Calculated properties

Task: estimate the r2SCAN result for LiAg2PuO4 (space group P2/m).
Answer: magnetic moment 0.00 μ_B/atom

Task: estimate the r2SCAN result for CrAuAl2 (space group P4/mmm).
Answer: cell volume per atom 15.0 Å³ per atom

Task: estimate the r2SCAN result for 1T-LiTiS2 (space group P-3m1).
Answer: magnetization 0.16 T and electron spin polarisation at εF 37 %

Task: estimate the r2SCAN result for Ca3Si4P6 (space group P21/m).
Answer: avg. Bader charge (Ca) 1.49 e, avg. Bader charge (Si) 1.58 e and avg. Bader charge (P) -1.80 e

Task: estimate the r2SCAN result for Pd3Au12In (space group P4/mmm).
Answer: formation energy -0.10 eV/atom

Task: estimate the r2SCAN+rVV10 result for MnH2Te2 (space group C2/m).
Answer: interband contribution to ε2 at 3 eV 9.3 and interband contribution to ε2 at 5 eV 5.4

Task: estimate the r2SCAN result for Ba2Mg2Zn15 (space group R-3m).
Answer: absorption cross section per unit volume of a small sphere in water from 400 to 700 nm 9.9 μm²/μm³ and absorption cross section per unit volume of a small sphere in water from 700 to 1350 nm 2.8 μm²/μm³

Q: What does r2SCAN give for Zr2Co3Ni4 (space group Fmmm)?
A: The distance between nearest cobalt atoms is 2.30 angstrom, the distance between nearest nickel atoms is 2.35 angstrom and the NN Zr–Ni separation is 2.70 angstrom.

Q: What does r2SCAN give for B2 ScAl (space group Pm-3m)?
A: The mean Sc Bader volume is 12.6 Å^3 and the mean Al Bader volume is 25.7 Å^3.

Task: estimate the r2SCAN result for Ca2Pd4GeSb3 (space group P-4m2).
Answer: mean Ca Bader volume 14.9 Å^3, mean Pd Bader volume 22.2 Å^3, mean Ge Bader volume 20.4 Å^3 and mean Sb Bader volume 25.7 Å^3

Task: estimate the r2SCAN result for TbAgAs2 (space group Pnma).
Answer: Drude plasma energy ħΩ_p 2.52 eV, r.m.s. Fermi speed 6.59 ×10⁵ m/s, ρ0 × λ 55.1 ×10⁻¹⁶ Ω m², smallest intraband plasma frequency 0.74 eV, highest plasma frequency ωp in any direction 3.60 eV and ρ0λ along the best axis 29.2 ×10⁻¹⁶ Ω m²

Q: What does r2SCAN shifted to the HSE06 gap give for Mg6PdO8 (space group Fm-3m)?
A: The refractive index extrapolated to infinite wavelength is 1.92, the optical dielectric constant is 3.70, the n at 589 nm is 1.98, the Abbe number Vd is 24, the direct absorption edge (α = 1 μm⁻¹) is 4.38 eV and the calculated blueshift of the absorption onset from the bandgap is 0.42 eV.